Formula; Space group; System; Functional; Remark; Surface formation energy [J/m²]
intermetallic ZnIn2(1 0 1) slab; I4/mcm, No. 140; d_slab = 4.2 Å; MACE-MPA-0 (machine-learned potential); -; 0.47
CoB; Pnma; (001) surface, 3.9 Å film; LDA; -; 3.70
SnMgSSe(11-20) slab; R3m, No. 160; d_slab = 7.8 Å; PBE; doubtful: it includes the strain energy of another functional's geometry; 0.26
yttrium scandium nitride (YSc4N5); I4/m, No. 87; (1 1 0) face, d_slab = 5.1 Å; PBEsol; -; 2.14
Ti2N2O(1 1 0) slab; Cmc21, No. 36; d_slab = 5.1 Å; PBE; doubtful: it includes the strain energy of another functional's geometry; 1.13
lithium molybdenum carbide (LiMoC2); R-3m, No. 166; (11-20) face, d_slab = 6.1 Å; LDA; doubtful: it includes the strain energy of another functional's geometry; 1.30
Zr3Ga2; P4/mbm; (100) surface, 7.3 Å film; PBEsol; -; 2.20
Al2PAs(11-20) slab; R3m, No. 160; d_slab = 6.0 Å; MACE-MPA-0 (machine-learned potential); -; 0.71
Mo3Al; Immm; (010) surface, 6.6 Å film; PW91; -; 2.51
hexagonal close-packed Tc(10-10) slab; -; d_slab = 4.7 Å; r²SCAN; doubtful: it includes the strain energy of another functional's geometry; 2.69
vanadium niobium tantalum carbide (V2NbTa2C5); Immm, No. 71; (0 0 1) face, d_slab = 23.0 Å; SevenNet-l3i5 (machine-learned potential); -; 2.83
cubic CoGe(0 0 1) slab; -; d_slab = 9.2 Å; LDA; doubtful: it includes the strain energy of another functional's geometry; 1.73
In2GaSb3; Imm2; (100) surface, 6.8 Å film; PET-OMat-S (machine-learned potential); -; 0.38
platinum silicide (Pt2Si); P-62m, No. 189; (10-10) face, d_slab = 5.6 Å; PBEsol; -; 1.86
manganese vanadium carbide (MnVC2); P-6m2, No. 187; (11-20) face, d_slab = 8.0 Å; LDA; doubtful: it includes the strain energy of another functional's geometry; 3.54
face-centered cubic Ru(3 1 1) slab; -; d_slab = 11.5 Å; optB88-vdW; doubtful: it includes the strain energy of another functional's geometry; 3.12